crystal	system	functional	remark	result
amorphous indium gallium zinc oxide with an atomic ratio of In:Ga:Zn = 1:3:6	Zn atom (bonded to 4 O at 1.93 to 2.02 Å), quenched sample no. 8, free of defects	LAK on r²SCAN geometries	such values missed their lab check; a learned potential made the glass	⁶⁷Zn quadrupole coupling C_Q (eQV_zz/h) 14.8 MHz
amorphous Ga-Zn oxide (Ga:Zn = 5:1)	Zn atom (with a share of the trapped electrons; neighbours O at 1.96, 2.00 and 2.09 Å; nearest metal Ga at 2.45 Å; 3.05 Å from the defect) at interstitial H (charge -1; as a hydroxyl; nearest metals Ga at 2.3 Å, Ga at 2.6 Å, Ga at 2.7 Å, Zn at 3.0 Å and Ga at 3.2 Å)	HSE06 on r²SCAN geometries	such values missed their lab check; a learned potential made the glass; metals trap two of the electrons; includes a lasting rearrangement of the glass	⁶⁷Zn quadrupole coupling C_Q (eQV_zz/h) 20.3 MHz; quadrupolar asymmetry parameter ηQ 0.67